Simulation summary

| compound | space group | system | method | relative energy E_rel (reference: R3m structure) [meV/atom] |
|---|---|---|---|---|
| 4H-silicon carbide | P6₃mc, No. 186 | relaxed from P63mc | PBE | -0.28 |